ZnSnSbBi (space group R3m), (11-20) surface, 4.5 Å film; r2SCAN+SOC; VBM depth below vacuum: 4.68 eV